{"compound": "NiAs-type platinum monobismuthide", "system": "(101̄0) face, 3.8 Å thin film", "method": "GGA-PBEsol", "E_vac − EF [eV]": 4.72}
{"compound": "As₃BiNi₄", "space_group": "Imm2, No. 44", "system": "(100) face, 5.5 Å thin film", "method": "LDA", "E_vac − EF [eV]": 4.73}
{"compound": "ZrTiN2", "space_group": "R-3m", "system": "(10-10) surface, 4.5 Å film", "method": "GGA-PBE", "E_vac − EF [eV]": 3.45}
{"compound": "Ni2AuIn2", "space_group": "P3m1", "system": "(11-20) surface, 4.3 Å film", "method": "r²SCAN", "E_vac − EF [eV]": 4.49}
{"compound": "B₄Co₂Mo", "space_group": "Immm, No. 71", "system": "(100) face, 7.6 Å thin film", "method": "LDA", "E_vac − EF [eV]": 5.57}
{"compound": "S₄VW", "space_group": "C2/m, No. 12", "system": "two-dimensional crystal, 4-layer", "method": "optB88-vdW", "E_vac − EF [eV]": 6.13}
{"compound": "monoclinic trinickel tetraselenide", "system": "(001) face, 15.8 Å thin film", "method": "GGA-PBEsol", "E_vac − EF [eV]": 5.21}
{"compound": "TiTa3C3", "space_group": "R3m", "system": "(11-20) surface, 6.1 Å film", "method": "LDA", "E_vac − EF [eV]": 4.09}
{"compound": "L10 GaMn", "space_group": "P4/mmm, No. 123", "system": "(101) face, 13.1 Å thin film", "method": "GGA-PBEsol", "E_vac − EF [eV]": 4.48}
{"compound": "AgCuIn₄", "space_group": "I422, No. 97", "system": "(100) face, 10.3 Å thin film", "method": "vdW-DF2", "E_vac − EF [eV]": 3.89}
{"compound": "arsenic telluride", "system": "S_As (3-fold site) in a sheet, doped with 12.5% sulfur", "method": "GGA-PBE", "remark": "doubtful", "E_vac − EF [eV]": 4.52}
{"compound": "CoCu", "space_group": "P6̄m2, No. 187", "system": "(112̄0) face, 4.9 Å thin film", "method": "GGA-PBE", "E_vac − EF [eV]": 3.84}
{"compound": "HTaV", "space_group": "Cm, No. 8", "system": "(010) face, 6.4 Å thin film", "method": "GGA-PBE", "E_vac − EF [eV]": 3.72}
{"compound": "AlCuGa", "space_group": "F4̄3m, No. 216", "system": "(110) face, 12.2 Å thin film", "method": "GGA-PBEsol", "E_vac − EF [eV]": 4.55}
{"compound": "C54 TiSi2", "space_group": "Fddd", "system": "(100) surface, 4.8 Å film", "method": "GGA-PBE", "E_vac − EF [eV]": 3.89, "observed": "TiSi2 (Fddd): work function 3.95 eV"}
{"compound": "ThCr2Si2-type Ir₂LaSi₂", "system": "(100) face, 4.1 Å thin film", "method": "vdW-DF-cx", "E_vac − EF [eV]": 3.86}